Calculated properties

- 4H-SiC(0001)/Al2O3 interface structure, O vacancy (charge -2; 1.8 Å into the amorphous Al2O3 from the interface at the C face (000-1) of 4H-SiC; nearest its centre are Al at 1.2 Å, Al at 1.8 Å and Al at 2.0 Å) in a stack: PBEsol on HSE06 geometries (remark: atoms' shifts narrowly missed their lab check; one small model of the interface) defect-induced O 1s core-level binding energy shift (initial-state approximation, single atom at 3.4 Å from the defect centre, lower-valued of 2 groups there) -1.57 eV, defect-induced O 1s XPS binding energy shift in the initial-state approximation for the one atom of the higher-valued of 2 types located 3.4 Å from the center of the defect -0.68 eV, defect-induced C 1s core-level binding energy shift (initial-state approximation, single atom at 3.4 Å from the defect centre, lower-valued of 2 groups there) -0.94 eV, defect-induced C 1s XPS binding energy shift in the initial-state approximation for the one atom of the higher-valued of 2 types located 3.4 Å from the center of the defect -0.66 eV, defect-induced initial-state Al 2p core-level shift for one atom 3.5 Å from the defect center -1.00 eV
- reaction Rh(cod)Cp(g) + 23/2 O3(g) → Rh(s) + 13 CO2(g) + 17/2 H2O(g), cod: 1,5-cyclooctadiene: CCSD(T) with measured sublimation enthalpies enthalpy of reaction at 298 K -94.02 eV
- unfunctionalized TiC(100), ordered monolayer of the phosphonic acid C8H19O3P (R-PO(OH)2 → RPO3H* + ½ H2, R = octyl), Γ = 3.06 molecules nm⁻², 2/cell: rev-vdW-DF2 (remark: not checked against measurements) average reaction energy per adsorbate (uncoated surface and gas as reference, negative = favourable) -2.23 eV, ΔE_rxn per unit area (vs uncoated surface + gas, negative if exothermic) -6.8 eV/nm², φ (uncoated substrate) 4.69 eV
- the reactant complex of the gas-phase ligand exchange TiH2I2 + BH3 → TiH3I + BH2I, singlet: ωB97X-D3(BJ) B–I separation for the bond created by the reaction 3.99 Å, Mayer bond order of the B–I bond formed in the reaction 0.00
- MoSi2 deposited by thermal ALD (MoF5 pulse, then SiH3Cl pulse) on Mo/Si-terminated tetragonal MoSi2(110), doses: 10 Pa for 2 s then 100 Pa for 10 s, with 5 s purges: a mean-field microkinetic model on rev-vdW-DF2 (worse than guessing on published processes) (remark: this model missed its lab check; growth from the precursor alone may be false; some by-products' volatility is assumed; by-products leave only because the model's crowding weakens their binding; a dose's limit may be the assumed depth at some temperatures; near this end, the outcome rests on a by-product's vapour pressure, which is very unsure) T_min of the ALD window (scan range 50–400 °C) 125 °C
- a-GaZnO (Ga:Zn = 5:1), O atom (bonded to 2 Ga and 1 Zn; 3.36 Å from the defect) at two interstitial H from a split H2 (charge 0; as one H on metal and a hydroxyl; the metals nearest to either H are Ga at 1.6 Å, Ga at 2.4 Å, Ga at 2.5 Å, Zn at 2.8 Å and Ga at 3.0 Å): HSE06 on r2SCAN geometries (remark: such values missed their lab check; a learned potential made the glass) C_Q(¹⁷O) 5.31 MHz
- reaction TiCpCl3* → TiCpCl2* + Cl* on Si/Ti-terminated Ti5Si3(0001): RPBE//rev-vdW-DF2 (remark: this method puts whole depositions too far uphill; the program warned about an electronic state; an adsorbate's ring lies on the surface, and has nearly left its metal) reaction energy at infinite separation of the adsorbed species -1.79 eV
- the gas-phase ligand exchange SnH3Cl + SiH4 → SnH4 + SiH3Cl: r2SCAN-D4//ωB97X-D3(BJ) (remark: not checked against measurements) 298 K activation enthalpy for the singlet channel measured from the separated-reactant asymptote 143.2 kJ/mol
- Ge4SeS3 (P-1, triclinic), Rh_Ge, chemically ordered alloy, 2i lattice site, coordination shell of 2 S and 1 Se with mean radius 2.48 Å: r2SCAN+rVV10 with HSE06 band edges (remark: a lower state may be missing; less sure for a partly filled d or f shell) donor level (+/0) above Ev 0.41 eV, donor ionization energy (+/0) 1.21 eV, acceptor ionization energy (0/-) 0.75 eV, acceptor level (0/-) below Ec 0.87 eV
- adsorbed CC(O)CC(O)O on Ir(100): optB88-vdW//rev-vdW-DF2 (remark: the same calculation in rev-vdW-DF2 missed its lab check) energy of formation from CH4(g), H2O(g) and H2(g) 5.58 eV
- reaction Hf(N(CH3)2)2(NH3)(Cp)* → Hf(N(CH3)2)(NH3)(Cp)* + N(CH3)2* on Hf/N-terminated HfN(100): harmonic transition-state theory on r2SCAN+rVV10//rev-vdW-DF2 (remark: the same calculation in rev-vdW-DF2 missed its lab check on barriers; the barrier may be too low, as DFT didn't follow the whole path) lg(k_fwd/s⁻¹) at 200 °C 3.9, lg(k_fwd/s⁻¹) at 300 °C 5.5, lg(k_fwd/s⁻¹) at 400 °C 6.6, log10(k_rev/s⁻¹) at 300 °C, per site at unit coverages 3.1
- splitting of Al(CH2CHCH2)(CH3)2* into Al(CH3)2* and CH2CHCH2* on the Ni2Al3(10-11) surface with aluminum as the outermost layer: RPBE//rev-vdW-DF2 (remark: this method puts whole depositions too far uphill) reaction energy at infinite separation of the adsorbed species -0.48 eV
- α-bismuth(III) selenide, Fe_Bi, under the most favourable growth conditions for the dopant, Δμ_Fe = -0.64 eV and Δμ_Bi = -0.81 eV relative to the elemental phases: r2SCAN+rVV10 with HSE06 band edges (remark: not checked against measurements) formation energy at the VBM for charge state +2 1.00 eV, formation energy at the VBM for charge state +1 0.80 eV, formation energy at the VBM for charge state 0 0.56 eV, formation energy at the VBM for charge state -1 1.18 eV, midgap formation energy 0.56 eV
- GaN(10-10), with one F on each top Ga and one H on each top N, surface Ga atom (bonded to 3 N, and to O of the adsorbate; 1.6 Å below the adsorbate-free surface's top heavy atom) beside reacted MoO2Cl2 (turned into Cl2FMoO2 (with F from the slab, on F and Ga)), areal coverage of 1.01 per square nanometer: r2SCAN on r2SCAN+rVV10 geometries (remark: other products may be lower) net Bader charge of the gallium atom in the ground state 1.72 e, QTAIM charge of Ga in the presence of the core hole, including the hole's charge 2.07 e
- dried amorphous SiO2, with strained, exposed Si and 1.4 free OH per nm², reaction O-H* + WF6 → O-WF5* + HF (first ligand exchange), slab area 1.45 nm² per cell: transition-state theory on r2SCAN+rVV10 (remark: this method missed its lab check on barriers; one patch of a glass that a learned potential made) log10 of the reaction rate per free site (s⁻¹) from the gas phase at 1 Torr and 100 °C -2.5, log10 of the reaction rate per free site (s⁻¹) from the gas phase at 1 Torr and 200 °C -1.8, log10 of the reaction rate per free site (s⁻¹) from the gas phase at 1 Torr and 300 °C -1.3, log10 of the reaction rate per free site (s⁻¹) from the gas phase at 1 Torr and 400 °C -1.0
- bare Au(111) surface, surface Au atom (bonded to 9 Au, and to Ti of the adsorbate; level with the adsorbate-free surface's top heavy atom; one of 3 alike) beside the adsorbed product of the step TiCl4 → TiCl3* + Cl*, areal coverage of 0.86 per square nanometer: r2SCAN+rVV10 (remark: the real surface's full reconstruction is left out; the product may have lower forms) shortest Au–Au bond length 2.86 Å, max. Au-Au bond distance 2.96 Å, Au–Ti(ads) bond length 2.89 Å
- third transition state in the aqueous cleavage of the Si-O bond of Si(OH)2F-OSi(OH)3 (a cluster model of SiO2) by water, 2 further explicit waters, in pure water, associative path; at this point: H transfer: B3LYP-D4/C-PCM silicon–oxygen separation along the bond to the leaving group 1.840 Å, magnitude of the imaginary vibrational frequency 521 1/cm
- V_O–NH complex near the a-HfO2/monolayer WS2 interface, 1.1 Å deep in a-HfO2, measured from interface 1: HISS (remark: one site in one model; a metastable level in HSE06; the passivant doesn't stay bonded at the defect; the same calculation in HSE06 missed its lab check) Et − EV (+2/+1, ML WS2) 1.40 eV
- hafnon (hafnium silicate), La_Hf, total spin moment of 2 μB in the +1 charge state and 1 μB in the 0 charge state: HSE06 hybrid DFT generalised configuration coordinate offset ΔQ between the +1 and 0 charge states 3.72 amu^½ Å, ΔR_max between charge states +1 and 0 0.44 Å
- clean rhenium (0001) surface, ordered monolayer of the thiol C6H6S (R-SH → RS* + ½ H2, R = phenyl), Γ = 3.81 molecules nm⁻², 2/cell: rev-vdW-DF2 (remark: this kind of calculation missed its lab check; a ring has leant over, and binds through its carbons) coating thickness t (highest atom of the surface before coating to highest atom of the monolayer, H ignored) 4.7 Å
- elementary step Si2H6(ads) → SiH3SiH2(ads) + H(ads) on CsCl-structured RuSi(110) terminated by both Ru and Si, at PF3 precoverage of 3.1 nm⁻², cell cross-section 0.97 nm^2: rev-vdW-DF2 (remark: this method missed its lab check on clean surfaces' barriers) transition-state energy relative to the gas-phase reactant -1.41 eV, transition-state energy relative to that on the clean surface, both referenced to the gas phase 0.91 eV
- H_i defect in amorphous In-Ge oxide, cation ratio In:Ge = 5:1, average of all samples: HSE06 (relaxed in HSE06) + transition-state theory with r2SCAN prefactors (remark: a learned potential made the glass; the activation energy is too high, to judge by measurements on In-Ga-Zn oxides) activation energy Ea for diffusion of the defect with charge +1 between 100 and 400 °C 1.10 eV
- S_Si near the interface of HfO2/SiO2 on Si0.75Ge0.25(001) strained to Si, 2.5 Å into Si0.75Ge0.25 from interface 1 (top (001) face of Si0.75Ge0.25, in contact with SiO2): HSE06 hybrid DFT (remark: one site in one model; shallow levels aren't counted; includes a wider rearrangement of the stack) q(EF = E_VBM), Si0.75Ge0.25 2 e, stable charge state for the Fermi level at the Si0.75Ge0.25 conduction band minimum 0.00 e
- short-circuited capacitor of tetragonal P4mm BaTiO3(001) with VN(001) electrodes, 16 cation planes thick, ending in TiO2 below and BaO above, rock-salt VN strained to fit the film, abrupt single-domain model, polarized toward the top interface: r2SCAN+rVV10 (remark: the same calculation in HSE06 missed its lab check; carriers spilled into the film in r2SCAN+rVV10, so barriers and fields reflect a pinned band edge, not the interface) n-type SBH (polarization away from the interface) -0.15 eV, electron barrier height for polarization directed toward the interface -0.06 eV, depth of the valence-band maximum below the electrode Fermi level (P away from the interface) 2.38 eV, hole SBH at the interface on the head side of the polarization vector 2.29 eV
- bare Cu(111) surface, surface Cu atom (bonded to H and 9 Cu, and to Si of the adsorbate; level with the adsorbate-free surface's top heavy atom; one of 2 alike) beside intact adsorbed SiH2(NMe2)2, areal coverage of 1.14 per square nanometer: RPBE ΔSCF on r2SCAN+rVV10 geometries (remark: its lab check passed, but had no case like this) Cu 2p3/2 core-level binding energy relative to EF (calibrated against one experimental peak) 933.35 eV, Cu 2p3/2 BE shift from the substrate signal 0.54 eV
- BH3* → BH2* + H* on Mo(321) precovered with 10.8 F/nm², cell cross-section 1.11 nm^2: harmonic transition-state theory on optB88-vdW//rev-vdW-DF2 (remark: the same calculation in rev-vdW-DF2 missed its lab check on clean surfaces' barriers; the layer rearranges into a higher form than its reference, and a lower one may exist) lg(k_fwd/s⁻¹) at 200 °C 10.2, lg(k_fwd/s⁻¹) at 300 °C 10.7, lg(k_fwd/s⁻¹) at 400 °C 11.1
- shorted thin-film capacitor of wurtzite-structured Al0.67Sc0.33N(0001) with Ti-terminated TiN(111) as top and bottom electrodes, 8 cation planes thick, ordered alloy with zigzag chains of the rarer cation, rock-salt TiN strained to fit the film, abrupt single-domain model, with 1 N removed and 1 O added for each outermost cation at its top interface, polarized toward the top interface: TASK on r2SCAN+rVV10 geometries (remark: the same calculation in HSE06 missed its lab check; the electrode is strained by up to 5.6%; a band edge is near the Fermi level in r2SCAN+rVV10, so carriers may spill into the film) n-type SBH (polarization away from the interface) 0.68 eV, electron barrier height for polarization directed toward the interface 0.22 eV, depth of the valence-band maximum below the electrode Fermi level (P away from the interface) 3.08 eV, hole SBH at the interface on the head side of the polarization vector 3.54 eV
- HfO2 layer on the (0001) surface of GaN, Ga atom (bonded to 4 N at 1.86 to 2.05 Å; 1.9 Å from the defect's centre; 1.5 Å into the GaN from the interface at the N face (000-1) of GaN) at an N dangling bond (backed by three Ga) (charge -1; 1.1 Å into the GaN from the interface at the N face (000-1) of GaN) in a stack: PBEsol ΔSCF on HSE06 geometries (remark: atoms' shifts narrowly missed their lab check; one small model of the interface) Ga 2p core-level shift relative to the mean binding energy inside defect-free GaN -0.77 eV, initial-state Ga 2p CLS vs. the mean line of the defect-free GaN interior -0.75 eV, ΔEB(Ga 2p), final-state component, referred to the average line inside the GaN in the defect-free structure -0.02 eV
- amorphous In-Ga-Zn-O (In:Ga:Zn = 1:4:1), O atom (bonded to 3 Ga; to 2 Ga without the defect; 2.74 Å from the defect) at an O vacancy holding one H (charge +1; as H on metal; the missing O was bonded to 3 Ga; nearest metals Ga at 1.7 Å, Ga at 1.9 Å, Ga at 2.4 Å, Ga at 3.6 Å and Ga at 3.8 Å): r2SCAN meta-GGA (remark: not checked against measurements; a learned potential made the glass; without the cell's charged background, about 0.2 eV higher per unit of positive charge; with the core hole its sign may differ) O 1s XPS binding energy shift (initial-state approximation) referenced to the mean of all O sites in the defect-free film 0.35 eV, O 1s binding energy shift without final-state effects, relative to the same atom in the absence of the defect 0.47 eV
- pristine Ru(0001), band of the rock of CH3 bonded to C (mixed with the wag of CH2 bonded to C and Zn; the 2nd highest in wavenumber of 4 such; one mode per cell) at the reacting site after the step ZnEt2 → ZnEt* + Et*, supercell cross-section 1.0 nm²: rev-vdW-DF2 (remark: such values missed their lab check in r2SCAN+rVV10; the product may have lower forms) harmonic frequency 1110 1/cm
- hydroxylated monoclinic ZrO2(001) with 7.5×10¹⁴ bridging OH/cm², after adsorbing 5.6×10¹⁴ HF/cm², removal of one surface atom as H2O(g), 1.07 nm^2 surface supercell: rev-vdW-DF2//r2SCAN+rVV10 (remark: not checked against measurements; a lower structure may exist; a rebuilt layer, which a real surface needn't reach; an upper bound) energy required for removal at the least strongly held site found, any ligands being taken from the surface 0.96 eV
- the reaction H2* → 2 H* on Si-terminated tetragonal WSi2(112) precovered with 8.0 Cl per nm², 1.24 nm² cell: rev-vdW-DF2 (remark: this method missed its lab check on clean surfaces' barriers; the layer has a lower arrangement that the search missed; the surface itself rearranges; may include a further rebuilding of the surface; the saddle is mainly another motion than the bond's breaking; it binds differently on the clean surface) transition-state energy relative to that on the clean surface, both referenced to the gas phase 0.02 eV